DFT results

r2SCAN gives H at an interstitial site in a-InGaZnO4 (N = 168 atoms, sample 6) (remark: a learned potential made the glass; not checked against measurements; the RPA puts such levels lower in energy) a thermodynamic transition level (+1/-1) below E_C (most favorable site per charge state, only hydride configurations at q = -1) of -1.10 eV and an energy of the conduction band minimum relative to the (+1/-1) transition level, between each charge state's most favourable site of -1.01 eV.